Task: estimate the HSE06@PBE result for Ge2N2O (010) (Cmc2_1) (8.8 Å thick film).
Answer: ionization potential 7.46 eV

Q: What does revPBE+D3(BJ) give for Ge substituting for In in InBP2 (P-4m2) (1 in 8) (remark: doubtful: it includes the strain energy of another functional's geometry)?
A: The substitution energy is 0.40 eV.

Q: What does PET-MAD-S 1.6 (machine-learned potential) give for RuC2 (100) (Pmmn) (5.1 Å thick film) (remark: doubtful: the cells may differ in a second way, such as a distortion that only some of them made, so their differences needn't come from the stated change)?
A: The surface energy is 3.13 J/m2.

Task: estimate the WC result for Fe3Sn (0001) (P6_3/mmc) (4.3 Å thick film) (remark: doubtful: it includes the strain energy of another functional's geometry).
Answer: surface energy 1.73 J/m2

Q: What does DFT-PBEsol give for Mg2HfGeO6 (Cm)?
A: The density is 6.005 g/cm³, the mean distance to the nearest neighbour is 1.929 Å, the lattice constant a is 11.77 Å, the lattice constant b is 3.058 Å, the lattice constant c is 6.419 Å and the β of the conventional cell is 108.6 °.

Task: estimate the DFT-PBE result for Cd3FeO4 (Fmmm) (remark: not the ground state; doubtful: the cell and its end members may not have kept one structure).
Answer: energy of mixing from FeO and CdO in the P42/mmc structure -41.24 meV/atom

Q: What does DFT-PBEsol give for Sn3ZnO4 (Pm-3m)?
A: The formation energy is -0.88 eV/atom.

Task: estimate the PET-MAD-S 1.6 (machine-learned potential) result for Ga4PAs2Sb (R3m).
Answer: shear modulus (Hill average) 38.53 GPa, Young's modulus (Hill average) 95.81 GPa, elastic constant C11 118.1 GPa, elastic constant C12 36.36 GPa, elastic constant C13 29.59 GPa and elastic constant C33 132.9 GPa

Q: What does PBE0 give for an In-for-W substitution (In_W) (site 3 of 4) in ordered WS1.25Se0.75 (Pm) (12.5% In-doped)?
A: The net spin moment of the cell is 1 μB and the largest spin moment on one atom is 0.208 μB.

Q: What does DFT-PBE give for the (10-10) surface of Mg5Au (R32) (6.2 Å film)?
A: The work function is 3.49 eV.

Q: What does DFT (LDA) give for Ca substituting for La (next to 8 La, 2 Pb and 2 Sn) in La6PbSn (P4/mmm) (16.7% Ca)?
A: The density of states within about 0.4 eV of the Fermi level is 1.246 states/eV per atom.

Q: What does DFT-PBEsol give for Ti2Nb2C3N (I4/mmm)?
A: The volume is 10.3 Å³/atom.

Q: What does HSEsol give for AlSb (110) (F-43m) (4.4 Å thick film)?
A: The ionization potential is 5.65 eV.
In experiments on it, the ionisation energy is 5.22 eV (single crystal, (110) face, 2e+17 carriers per cm³, 300 K, p-type, photoemission threshold).

Task: estimate the DFT (LDA) result for a neutral P-on-Ru antisite defect (P_Ru) in ScRuP (P-62m) (vs. pure elements, 27 atoms/cell) (remark: doubtful: it includes the strain energy of another functional's geometry).
Answer: formation energy 1.23 eV

Q: What does HSE06@PBE give for the (001) surface of K4NaCl5 (I4/m) (12.3 Å film)?
A: The theoretical band gap is 6.27 eV.

Task: estimate the PBE+D3 result for a sheet of In2GaSe2S (remark: doubtful).
Answer: ionization potential 5.74 eV

Q: What does SevenNet-0 (machine-learned potential) give for a neutral S-on-Pt antisite defect (S_Pt) in HfPtSSe3 (Pm) (vs. pure elements, 24 atoms/cell) (remark: doubtful: it includes the strain energy of another functional's geometry)?
A: The formation energy is 2.28 eV.

Task: estimate the DFT-r2SCAN result for ordered ZnS0.6Se0.2Te0.2 (Imm2).
Answer: lattice constant a 3.967 Å, lattice constant b 3.968 Å, lattice constant c 27.73 Å, density 4.791 g/cm³, mean distance to the nearest neighbour 2.400 Å and shortest distance between two atoms 2.358 Å

Task: estimate the DFT-PBE result for Li2Sn5 (P4/mbm).
Answer: theoretical band gap 0.00 eV

Q: What does DFT (LDA) give for cubic BaSnO3 (Pm-3m)?
A: The theoretical band gap is 0.76 eV.
Experiment gives it a band gap of 3.1 eV (perovskite).

Q: What does DFT-PBEsol give for Ta2F (Fmmm)?
A: The lattice constant a is 3.328 Å, the lattice constant b is 4.319 Å and the lattice constant c is 13.10 Å.

Task: estimate the AM05 result for a Mn-for-Al substitution (Mn_Al) in B2 AlRh (substitution level 1/16).
Answer: density of states within about 0.4 eV of the Fermi level 0.274 states/eV per atom, spin polarisation near the Fermi level 4.63 %, net spin moment of the cell 4.562 μB and largest spin moment on one atom 3.656 μB

Task: estimate the CHGNet 0.3.0 (machine-learned potential) result for α-WO3 (P4/nmm).
Answer: bulk modulus 164 GPa
In experiments on WO3 (P21/c), the bulk modulus is 27 GPa.

Q: What does DFT-PBE give for the (010) surface of PdNiSi2 (Pmc21) (5.8 Å film)?
A: The density of states within about 0.2 eV of the Fermi level is 0.538 states/eV per atom.

Task: estimate the DFT-PBEsol result for Na8IrPtO8 (P4/m).
Answer: volume 13.2 Å³/atom

Task: estimate the DFT-PBEsol result for a neutral C vacancy (V_C) (site 3 of 3) in Ta4C3 (R3m) (simulation box of 28 atoms).
Answer: mean outward shift of the defect site's first shell of neighbours 0.020 Å and largest shift of a host atom 0.097 Å

Q: What does rev-vdW-DF2 give for a two-dimensional structure of ordered Hf0.75Zr0.25S2?
A: The hole mass (harmonic mean over directions) is 0.256 m_e.

Task: estimate the DFT-r2SCAN result for the (110) surface of AgY (Pm-3m) (12.7 Å film).
Answer: mean distance to the nearest neighbour 3.058 Å, distance between the film's outermost nuclei 10.24 Å and shortest distance between two atoms 2.998 Å

Task: estimate the DFT-PBEsol result for B2NP (11-20) (R3m) (4.3 Å thick film).
Answer: work function 5.54 eV

Q: What does DFT-PBE give for TiCd (100) (P4/nmm) (8.6 Å thick film) (remark: doubtful: it includes the strain energy of another functional's geometry)?
A: The surface energy is 1.13 J/m2.

Task: estimate the DFT-PBEsol result for EuCo2As2 (I4/mmm).
Answer: largest spin moment on one atom 6.471 μB

Task: estimate the DFT-r2SCAN result for ZrCuSiAs (100) (P4/nmm) (5.5 Å thick film).
Answer: work function 4.63 eV